Simulation summary

r²SCAN gives V2Ru in Cmcm a volume-normalized absorption cross section of a small nanosphere in water (400–700 nm) of 7.2 μm²/μm³ and a volume-normalized absorption cross section of a small nanosphere in water (700–1350 nm) of 3.4 μm²/μm³.
r²SCAN predicts that AcRuAsH in P4/nmm has a volume-normalized absorption cross section of a small nanosphere in water (400–700 nm) of 15 μm²/μm³ and a volume-normalized absorption cross section of a small nanosphere in water (700–1350 nm) of 6.7 μm²/μm³.
r²SCAN gives In5IrY in P4/mmm a volume-normalized absorption cross section of a small nanosphere in water (400–700 nm) of 14 μm²/μm³ and a volume-normalized absorption cross section of a small nanosphere in water (700–1350 nm) of 5.5 μm²/μm³.
r²SCAN predicts that Ta2GeC in R3m has a volume-normalized absorption cross section of a small nanosphere in water (400–700 nm) of 13 μm²/μm³ and a volume-normalized absorption cross section of a small nanosphere in water (700–1350 nm) of 4.8 μm²/μm³.
r²SCAN predicts that AlRh4Sc3 in R-3m has a volume-normalized absorption cross section of a small nanosphere in water (400–700 nm) of 20 μm²/μm³ and a volume-normalized absorption cross section of a small nanosphere in water (700–1350 nm) of 5.7 μm²/μm³.
r²SCAN predicts that GaCo3Mo2 in P63/mmc has a volume-normalized absorption cross section of a small nanosphere in water (400–700 nm) of 10 μm²/μm³ and a volume-normalized absorption cross section of a small nanosphere in water (700–1350 nm) of 3.7 μm²/μm³.
r²SCAN gives PtNiGe2 in Pmc21 a volume-normalized absorption cross section of a small nanosphere in water (400–700 nm) of 13 μm²/μm³ and a volume-normalized absorption cross section of a small nanosphere in water (700–1350 nm) of 5.3 μm²/μm³.
r²SCAN gives InAu6Zr in Pmm2 a volume-normalized absorption cross section of a small nanosphere in water (400–700 nm) of 14 μm²/μm³ and a volume-normalized absorption cross section of a small nanosphere in water (700–1350 nm) of 4.5 μm²/μm³.
r2SCAN+rVV10 predicts that InLa4Te2Se in P2/m has a volume-normalized absorption cross section of a small nanosphere in water (400–700 nm) of 22 μm²/μm³ and a volume-normalized absorption cross section of a small nanosphere in water (700–1350 nm) of 11 μm²/μm³.
r²SCAN gives IrZr2Sc in Immm a volume-normalized absorption cross section of a small nanosphere in water (400–700 nm) of 15 μm²/μm³ and a volume-normalized absorption cross section of a small nanosphere in water (700–1350 nm) of 4.9 μm²/μm³.
r²SCAN predicts that AlZnPtRh in P4mm has a volume-normalized absorption cross section of a small nanosphere in water (400–700 nm) of 21 μm²/μm³ and a volume-normalized absorption cross section of a small nanosphere in water (700–1350 nm) of 6.3 μm²/μm³.
r²SCAN predicts that PdNi4Mn in F-43m has a volume-normalized absorption cross section of a small nanosphere in water (400–700 nm) of 14 μm²/μm³ and a volume-normalized absorption cross section of a small nanosphere in water (700–1350 nm) of 4.7 μm²/μm³.
r²SCAN gives InCuPtTi in F-43m a volume-normalized absorption cross section of a small nanosphere in water (400–700 nm) of 12 μm²/μm³ and a volume-normalized absorption cross section of a small nanosphere in water (700–1350 nm) of 4.1 μm²/μm³.
r²SCAN gives PaFeAsN in P4/nmm a volume-normalized absorption cross section of a small nanosphere in water (400–700 nm) of 14 μm²/μm³ and a volume-normalized absorption cross section of a small nanosphere in water (700–1350 nm) of 4.0 μm²/μm³.
r²SCAN predicts that dhcp Pd has a volume-normalized absorption cross section of a small nanosphere in water (400–700 nm) of 14 μm²/μm³ and a volume-normalized absorption cross section of a small nanosphere in water (700–1350 nm) of 3.1 μm²/μm³.
r²SCAN gives Rh2MgAs in P4/mmm a volume-normalized absorption cross section of a small nanosphere in water (400–700 nm) of 14 μm²/μm³ and a volume-normalized absorption cross section of a small nanosphere in water (700–1350 nm) of 5.8 μm²/μm³.
r²SCAN predicts that Ga3Pt2La in Cmcm has a volume-normalized absorption cross section of a small nanosphere in water (400–700 nm) of 16 μm²/μm³ and a volume-normalized absorption cross section of a small nanosphere in water (700–1350 nm) of 4.7 μm²/μm³.
r²SCAN gives ZnNiLa3 in C2/m a volume-normalized absorption cross section of a small nanosphere in water (400–700 nm) of 15 μm²/μm³ and a volume-normalized absorption cross section of a small nanosphere in water (700–1350 nm) of 3.8 μm²/μm³.
r²SCAN predicts that InRuCo2C in P4/mmm has a volume-normalized absorption cross section of a small nanosphere in water (400–700 nm) of 16 μm²/μm³ and a volume-normalized absorption cross section of a small nanosphere in water (700–1350 nm) of 3.5 μm²/μm³.
r²SCAN gives PdYAs in P-62m a volume-normalized absorption cross section of a small nanosphere in water (400–700 nm) of 11 μm²/μm³ and a volume-normalized absorption cross section of a small nanosphere in water (700–1350 nm) of 3.1 μm²/μm³.
r²SCAN gives Ag5CuMg2 in Pbam a volume-normalized absorption cross section of a small nanosphere in water (400–700 nm) of 28 μm²/μm³ and a volume-normalized absorption cross section of a small nanosphere in water (700–1350 nm) of 0.51 μm²/μm³.
r²SCAN predicts that Ga10PdCa2 in I4/mmm has a volume-normalized absorption cross section of a small nanosphere in water (400–700 nm) of 11 μm²/μm³ and a volume-normalized absorption cross section of a small nanosphere in water (700–1350 nm) of 5.3 μm²/μm³.
r²SCAN predicts that LaSn4 in Imma has a volume-normalized absorption cross section of a small nanosphere in water (400–700 nm) of 12 μm²/μm³ and a volume-normalized absorption cross section of a small nanosphere in water (700–1350 nm) of 2.6 μm²/μm³.
r²SCAN gives Ca3Cd2Tl in Cmmm a volume-normalized absorption cross section of a small nanosphere in water (400–700 nm) of 31 μm²/μm³ and a volume-normalized absorption cross section of a small nanosphere in water (700–1350 nm) of 6.9 μm²/μm³.
r²SCAN predicts that Al2GaAg3 in Pmmn has a volume-normalized absorption cross section of a small nanosphere in water (400–700 nm) of 8.2 μm²/μm³ and a volume-normalized absorption cross section of a small nanosphere in water (700–1350 nm) of 3.1 μm²/μm³.
r²SCAN gives Pd2Y3La in Pmc21 a volume-normalized absorption cross section of a small nanosphere in water (400–700 nm) of 22 μm²/μm³ and a volume-normalized absorption cross section of a small nanosphere in water (700–1350 nm) of 6.4 μm²/μm³.
r²SCAN predicts that V3SiN in Cmcm has a volume-normalized absorption cross section of a small nanosphere in water (400–700 nm) of 16 μm²/μm³ and a volume-normalized absorption cross section of a small nanosphere in water (700–1350 nm) of 4.1 μm²/μm³.
r²SCAN predicts that CaRu2Ge2 in I4/mmm has a volume-normalized absorption cross section of a small nanosphere in water (400–700 nm) of 16 μm²/μm³ and a volume-normalized absorption cross section of a small nanosphere in water (700–1350 nm) of 7.0 μm²/μm³.
r²SCAN gives L21 SnCrRu2 a volume-normalized absorption cross section of a small nanosphere in water (400–700 nm) of 8.3 μm²/μm³ and a volume-normalized absorption cross section of a small nanosphere in water (700–1350 nm) of 2.0 μm²/μm³.
r²SCAN predicts that Zn2Pd2Zr2Mg in C2/m has a volume-normalized absorption cross section of a small nanosphere in water (400–700 nm) of 20 μm²/μm³ and a volume-normalized absorption cross section of a small nanosphere in water (700–1350 nm) of 5.2 μm²/μm³.
r²SCAN predicts that Na2RhP2 in P4/mbm has a volume-normalized absorption cross section of a small nanosphere in water (400–700 nm) of 7.7 μm²/μm³ and a volume-normalized absorption cross section of a small nanosphere in water (700–1350 nm) of 8.7 μm²/μm³.
r²SCAN predicts that Mo3Ti3Sb2 in R32 has a volume-normalized absorption cross section of a small nanosphere in water (400–700 nm) of 9.7 μm²/μm³ and a volume-normalized absorption cross section of a small nanosphere in water (700–1350 nm) of 3.2 μm²/μm³.